Computed values

hexagonal La2O2S(11-20) slab, 6.0 Å thick film | WC (remark: doubtful: it includes the strain energy of another functional's geometry) | γ_surf 1.12 J/m2
SrSi2 (space group P4332), (001) surface, 8.2 Å film | PBEsol (remark: doubtful: it includes the strain energy of another functional's geometry) | γ_surf 0.96 J/m2
W-Mo compound WMo2 (space group Fmmm, no. 69), (001) facet, 20.2 Å thick film | PBE | γ_surf 2.91 J/m2
Re2Ni4GaAl (space group C2/m), (100) surface, 3.5 Å film | r2SCAN (remark: doubtful: it includes the strain energy of another functional's geometry) | γ_surf 2.39 J/m2
MgZn3S4 (magnesium zinc sulfide) (space group Pmn21, no. 31), (100) facet, 7.7 Å thick film | PBE+D3(BJ) (remark: doubtful: it includes the strain energy of another functional's geometry) | γ_surf 0.73 J/m2
fluorite-type SrF2(111) slab, 13.2 Å thick film | LDA (remark: doubtful: it includes the strain energy of another functional's geometry) | γ_surf 0.53 J/m2; vs observed: surface energy = 0.42 J/m² (single crystal, (111) face, cleavage)
AlB2-type Al2Th(11-20) slab, 11.0 Å thick film | SevenNet-l3i5 (machine-learned potential) | γ_surf 1.17 J/m2
W-Mo compound WMo4 (space group I4/m, no. 87), (110) facet, 4.9 Å thick film | PET-MAD-S 1.6 (machine-learned potential) | γ_surf 3.30 J/m2